RPBE//rev-vdW-DF2 run on BBB on Al/Rh-terminated RhAl(110) (remark: the same calculation in rev-vdW-DF2 missed its lab check) finished: ΔE_form (ref. BH3(g) and H2(g)) = -1.00 eV
RPBE//rev-vdW-DF2 run on COOH/IrSi(011), Si-terminated, axes b < a < c (remark: the same calculation in rev-vdW-DF2 missed its lab check) finished: ΔEf (vs. H2O(g), CH4(g), H2(g)) = 1.59 eV